Calculated properties

Crystal, Space group, Case, Functional, Remark, Marcus capture barrier (electron capture at charge +1) [eV]
diamond cubic Si, No. 227, "substitutional N adjacent to substitutional Pt, net spin 0 μB at charge +1 and 1 μB at charge 0", r2SCAN, "one charge is never the lowest (negative U); other motions may carry the capture; such barriers missed their lab check, and real ones can be far lower", 0.33